compound; symmetry; system; functional; remark; result
CoSi2; Fm-3m; fluorite-type structure, under a constant hydrostatic tension of 2 GPa, in tension along [111], other stresses relaxed, stress and strain counted from the hydrostatic state; r2SCAN; "the structure may change to another form before the highest stress; past the first instability in r2SCAN"; "transverse strain (along [1-10], at 25% tensile strain) -5.2 %; transverse strain (along [1-10], at 27.5% tensile strain) -5.6 %; transverse strain (along [1-10], at 30% tensile strain) -6.0 %; transverse strain (along [1-10], at 32.5% tensile strain) -6.4 %; transverse strain (along [1-10], at 35% tensile strain) -6.9 %; transverse strain (along [1-10], at 37.5% tensile strain) -7.6 %"
GaAs; F4̄3m; periodically ordered alloy containing 1 Cd_Ga per 8 Ga lattice sites, charge-neutral Ga₇CdAs₈ cell with F4̄3m symmetry, under [111] uniaxial tensile stress, remaining stresses zero; r2SCAN; -; "transverse strain (along [1-10], at 15% tensile strain) -2.3 %; transverse strain (along [1-10], at 16.2% tensile strain) -2.3 %; transverse strain (along [1-10], at 17.5% tensile strain) -2.4 %"
Ru; P6₃/mmc; stretched along [21̄1̄0] with all other stress components relaxed to a constant 8 GPa hydrostatic pressure, stress and strain in excess of their hydrostatic values; r2SCAN; -; "transverse strain (perpendicular to the load and to [0001], at 13.8% tensile strain) -4.0 %; transverse strain (perpendicular to the load and to [0001], at 15% tensile strain) -4.5 %"
ZnO; P6₃mc; hexagonal wurtzite, tensile loading parallel to [101̄0], cell otherwise free to deform; r2SCAN; -; "transverse strain (along [-12-10], at 1% tensile strain) -0.5 %; transverse strain (along [-12-10], at 2.5% tensile strain) -1.1 %; transverse strain (along [-12-10], at 5% tensile strain) -2.1 %; transverse strain (along [-12-10], at 7.5% tensile strain) -3.0 %; transverse strain (along [-12-10], at 10% tensile strain) -3.6 %; transverse strain (along [-12-10], at 12.5% tensile strain) -4.0 %"